Calculated properties

AlN(0001), with NH2 on three in four of the top Al atoms and NH3 on the rest, reaction RuCpEt(CO)2 → Ru(C5H5)Et(CO)* + CO (RuCpEt(CO)2 = dicarbonyl(cyclopentadienyl)(ethyl)ruthenium), 1.00 nm² cell; r2SCAN+rVV10 (remark: the polar slab has an unscreened field); Bader charge on the reacting N atom in the transition state -1.53 e; Bader charge on the reacting Ru atom in the transition state 0.79 e; Bader charge on the reacting C atom in the transition state 1.14 e